DFT results

crystal	system	theory	remark	result
amorphous Al2O3 with 7.2 OH per nm²	reaction O-H* + AlMe3 → O-AlMe2* + CH4 (AlMe3 = trimethylaluminium) at a full inhibitor layer of bis(dimethylamino)dimethylsilane (bound by SiMe2(NMe2)2 + H* → SiC4H12N* + C2H7N; 1.8 per nm²), less one molecule per cell,, 1.11 nm² cell	rev-vdW-DF2//r2SCAN+rVV10	not checked against measurements; one patch of a glass that a learned potential made; the slab has a lower form	E<sub>TS</sub> − E(separated reactants) -0.82 eV; activation energy from the adsorbed state 0.75 eV; E<sub>TS</sub>(inhibited) − E<sub>TS</sub>(uninhibited), each at its best site 0.49 eV; ΔE, separated reactants → adsorbed products -2.77 eV; overall reaction energy, separated reactants to separated products -2.53 eV
amorphous Si3N4 with 4.3 NH2 and 4.3 NH per nm²	reaction N-H* + MoOF4 → N-MoOF3* + HF at a full inhibitor layer of acetic acid (bound by AcOH + NH2* → C2H3O2* + NH3; 4.3 per nm²), less one molecule per cell,, 1.16 nm² cell	optB88-vdW//r2SCAN+rVV10	not checked against measurements; its edge-sharing tetrahedra may be unusually reactive; one patch of a glass that a learned potential made; the slab has a lower form	E<sub>TS</sub> − E(separated reactants) -0.10 eV; activation energy from the adsorbed state 1.15 eV; E<sub>TS</sub>(inhibited) − E<sub>TS</sub>(uninhibited), each at its best site 0.64 eV; ΔE, separated reactants → adsorbed products -0.83 eV; overall reaction energy, separated reactants to separated products -0.25 eV
clean (110) surface of tungsten	reaction Hf(OtBu)4 → C16H35HfO4* + H* (by C-H scission; Hf(OtBu)4 = tetrakis(tert-butoxo)hafnium) at a full inhibitor layer of acetylacetone (enol) (bound by Hacac → C5H7O2* + ½ H2; 2.7 per nm²), less one molecule per cell,, 1.48 nm² cell	rev-vdW-DF2//r2SCAN+rVV10	not checked against measurements	E<sub>TS</sub> − E(separated reactants) -0.19 eV; E<sub>TS</sub>(inhibited) − E<sub>TS</sub>(uninhibited), each at its best site 2.03 eV; ΔE, separated reactants → adsorbed products -0.92 eV
SiO<sub>2</sub>(101) surface in the α-cristobalite phase with a silanol number of 4.9 OH/nm² (single silanols)	etch step (*O)3Sn(OH) + HF(g) + H2O(g) → (*O)3SnF + H2O(g) + H2O(g) (HF replacing OH, with H2O as the proton's relay; Sn in place of the reacting Si atom), 1.63 nm² cell	rev-vdW-DF2//r2SCAN+rVV10	r2SCAN+rVV10 missed its lab check on barriers; a barrierless path may exist; a higher saddle may lie on the way; the saddle covers only a later part of the step	relative TS energy (separated reactants = 0) -1.23 eV
amorphous HfO2 with 6.7 OH per nm²	reaction O-H* + Hf(MeCp)2Me(OMe) → O-Hf(MeCp)2Me* + MeOH (Hf(MeCp)2Me(OMe) = methoxo(methyl)bis(methylcyclopentadienyl)hafnium) at a full inhibitor layer of aniline (bound by aniline + OH* → C6H6N* + H2O; 4.2 per nm²), less one molecule per cell,, 1.19 nm² cell	optB88-vdW//r2SCAN+rVV10	not checked against measurements; a surface atom is drawn up, over an unknown barrier; an unconfirmed saddle; one patch of a glass that a learned potential made	E<sub>TS</sub> − E(separated reactants) 0.83 eV; activation energy from the adsorbed state 1.96 eV; E<sub>TS</sub>(inhibited) − E<sub>TS</sub>(uninhibited), each at its best site 1.60 eV
bare TiN(100) slab	reaction [C2H5O]* + HfCl4 → Cl* + [C2H5O]HfCl3 at a full inhibitor layer of ethanol (bound by EtOH → C2H5O* + ½ H2; 6.7 per nm²), 1.78 nm² cell	r2SCAN+rVV10	not checked against measurements; from a constrained structure, not a true saddle; the constraint may raise the top	E<sub>TS</sub> − E(separated reactants) 1.19 eV; activation energy from the adsorbed state 1.57 eV
clean (0001) surface of ruthenium	reaction HfCp(NMe2)3 → C11H22HfN3* + H* (by C-H scission; HfCp(NMe2)3 = (cyclopentadienyl)tris(dimethylamido)hafnium) at a full inhibitor layer of benzaldehyde (bound by benzaldehyde → C7H5O* + ½ H2; 2.5 per nm²), less one molecule per cell,, 1.57 nm² cell	optB88-vdW//r2SCAN+rVV10	not checked against measurements; an unconfirmed saddle	E<sub>TS</sub> − E(separated reactants) -0.42 eV; activation energy from the adsorbed state 0.85 eV; E<sub>TS</sub>(inhibited) − E<sub>TS</sub>(uninhibited), each at its best site 1.75 eV
hydroxylated ZrO<sub>2</sub>(-111) in the monoclinic phase, with 4.5 bridging OH/nm²	reaction O-H* + Ru(tmm)(CO)3 → O-Ru(CO)3(tmm·H)* (Ru(tmm)(CO)3 = tricarbonyl(trimethylenemethane)ruthenium) at a full inhibitor layer of acetic acid (bound by AcOH + OH* → C2H3O2* + H2O; 4.5 per nm²), less one molecule per cell,, 1.33 nm² cell	ωB97M-V//r2SCAN+rVV10	not checked against measurements	E<sub>TS</sub> − E(separated reactants) 1.09 eV; activation energy from the adsorbed state 2.10 eV; E<sub>TS</sub>(inhibited) − E<sub>TS</sub>(uninhibited), each at its best site 0.65 eV; ΔE, separated reactants → adsorbed products 0.01 eV
bare Mo(110)	reaction [CH3S]* + Mo(CO)6 → [CH3S]Mo(CO)5* + CO at a full inhibitor layer of methanethiol (bound by MeSH → CH3S* + ½ H2; 7.8 per nm²), 1.54 nm² cell	r2SCAN+rVV10	not checked against measurements; from a constrained structure, not a true saddle	E<sub>TS</sub> − E(separated reactants) 1.81 eV; activation energy from the adsorbed state 2.26 eV